{"formula": "rutile MoO2", "sg": "P4_2/mnm", "case": "shear strain of +2.4% between the [110] and [001] directions", "xc": "vdW-DF", "remark": "doubtful: the run may have ended in a false, metastable or unconverged electronic or spin state", "N(E) within ~0.2 eV of EF [states/eV per atom]": 1.315, "maximum local spin moment [Bohr magnetons]": 0.002}
{"formula": "AgSn3", "sg": "R-3m", "xc": "DFT (PBEsol)", "N(E) within ~0.2 eV of EF [states/eV per atom]": 0.501, "Fermi-surface average of vF [10⁵ m/s]": 10.31, "c11 [GPa]": 84.69, "c12 [GPa]": 43.50, "c13 [GPa]": 56.33, "c33 [GPa]": 64.84}
{"formula": "TiWAu intermetallic", "sg": "P-3m1", "xc": "DFT (LDA)", "N(E) within ~0.2 eV of EF [states/eV per atom]": 0.862}
{"formula": "ZrCu2Ni2Ga", "sg": "Imm2", "case": "+0.5% biaxial strain in the (001) plane", "xc": "vdW-DF", "N(E) within ~0.2 eV of EF [states/eV per atom]": 0.722}
{"formula": "C40 VSi2", "xc": "SCAN", "N(E) within ~0.2 eV of EF [states/eV per atom]": 0.542}
{"formula": "Au2Cu2SnIn intermetallic", "sg": "I4mm", "xc": "DFT (PBEsol)", "N(E) within ~0.2 eV of EF [states/eV per atom]": 0.285}
{"formula": "MnCu8 intermetallic", "sg": "I4/mmm", "case": "in the MnPt8 lattice", "xc": "DFT (r2SCAN)", "N(E) within ~0.2 eV of EF [states/eV per atom]": 0.373, "spin polarisation of the electronic states near the Fermi level [%]": -10.68, "maximum local spin moment [Bohr magnetons]": 4.436}
{"formula": "platinum tin antimonide (PtSnSb)", "sg": "Pmn2_1", "xc": "HSE12s", "N(E) within ~0.2 eV of EF [states/eV per atom]": 0.279}